DFT results

## CH2CC* on Al-terminated Ni2Al3(10-11)
rev-vdW-DF2 results
net Bader charge on the adsorbate: -2.73 e
work function change on adsorption (one adsorbate per 1.21 nm²): 0.16 eV
highest harmonic wavenumber of the adsorbate: 3051 cm-1

## NH2NH adsorbed on Rh(111) precovered with 1.3 (Cp) per nm², 1.57 nm² cell
rev-vdW-DF2 results
net Bader charge on the adsorbate: -0.18 e
work function change on adsorption: -0.53 eV
highest harmonic wavenumber of the adsorbate: 3366 cm-1